1. CsRb2P in Fm-3m, #225, on the lattice of CsRb2As: HSE12s (remark: without LO-TO splitting) highest Γ-point phonon frequency 92 cm-1
2. RbOsF6 in R-3m, #166: PBEsol+SOC magnetization M 0.4 μB/atom
3. MoSi2-type FeAl2 in I4/mmm, #139: GGA-PBEsol (remark: without LO-TO splitting) highest Γ-point phonon frequency 468 cm-1
4. TaHfMoS6 in P3m1, #156, on the lattice of TaTiMoS6: GGA-PBEsol theoretical energy band gap 0.0 eV
5. SnSb2Te4 in R-3m, #166, -1.5% uniaxial strain along [1-100]: HSE theoretical smallest direct gap 0.530 eV
6. GaAl2B2P5 in R3m, on the lattice of GaAl2B2As5: mTASK theoretical smallest direct gap 1.542 eV
7. GeNb2SiSb2 in P-4m2, #115: PET-OMat-S (machine-learned potential) formation energy per atom -0.4 eV atom⁻¹
8. TiAlO3 in R-3, +1% biaxial strain in the (0001) plane, other dimensions held: r2SCAN+D3(BJ)-ATM magnetization M 0.2 μB/atom
9. LiIrTe2 in P-3m1, #164: SevenNet-l3i5 (machine-learned potential) volume 22 Å3/atom
10. Bi2Sb2SSeTe4 in Cm, #8: rVV10 (remark: without LO-TO splitting) highest Γ-point phonon frequency 195 cm-1
11. Al2AsSb in Pmn2_1, #31: PET-OMAD-S (machine-learned potential) lowest optical-branch frequency at the BZ center (negative for an imaginary mode) 46.05 cm-1, directionally averaged lattice thermal conductivity κ_L at 300 K 23.35 W/m·K, κ_l,avg (300 K, no isotope scattering) 23.62 W/m·K
12. AlB4N5 in I-4m2, -2.25% biaxial strain in the (001) plane, other dimensions held: GGA-PBEsol (remark: without LO-TO splitting) highest Γ-point phonon frequency 1241 cm-1
13. BaMgPtGe2 in I-4m2, #119: GGA-PBEsol single-crystal elastic constant C33 108.6 GPa, single-crystal elastic constant C44 50.09 GPa, direction-averaged ω_p 4.038 eV, intraband plasma energy for polarisation parallel to the basal plane 4.124 eV, unscreened plasma frequency along c 3.861 eV, direction-averaged ρλ 18.98 10⁻¹⁶ Ω m²
14. Na4H4TeSSe2 in Cm, #8: r²SCAN (remark: doubtful) directionally averaged hole effective mass (harmonic mean) 1.252 mₑ
15. YCo2SiP in I4mm, #107: SevenNet-l3i5 (machine-learned potential) Voigt–Reuss–Hill shear modulus 65.87 GPa, E_VRH 171.3 GPa, single-crystal elastic constant C11 232.9 GPa, single-crystal elastic constant C12 94.87 GPa, single-crystal elastic constant C13 107.1 GPa, single-crystal elastic constant C33 202.3 GPa
16. AlCu in I4_1/amd, #141: GGA-PBEsol ab-plane ρ × λ 7.192 10⁻¹⁶ Ω m², out-of-plane (c-axis) ρλ product 8.862 10⁻¹⁶ Ω m²